Calculated properties

formula	space group	method	result
CdHgZn₄S₄Se₂	No. 8	hybrid DFT (HSE06)	mean interatomic distance between mercury and its 4 nearest neighbouring atoms 2.600 Å; mean interatomic distance between cadmium and its 4 nearest neighbouring atoms 2.585 Å
CdHg5Se2Te4	C2	DFT (r2SCAN)	mean interatomic distance between mercury and its 4 nearest neighbouring atoms 2.796 Å; mean interatomic distance between cadmium and its 4 nearest neighbouring atoms 2.757 Å
ZnHg₅Te₆	No. 23	DFT (r2SCAN)	mean interatomic distance between mercury and its 4 nearest neighbouring atoms 2.929 Å
MgCd3HgO5	P1	DFT (r2SCAN)	mean interatomic distance between mercury and its 4 nearest neighbouring atoms 2.270 Å